At the PET-OMat-S (machine-learned potential) level, HfPtSi [P63mc] shows an E<sub>f</sub> of -1.00 eV per atom.

At the r²SCAN+D3(BJ) level, sodium hexabromoplatinate(IV) [#148] shows an E<sub>f</sub> of -1.20 eV per atom. Experimentally, Na2PtBr6 (phase not stated) has a formation enthalpy of -221.8 kcal/mol (298 K).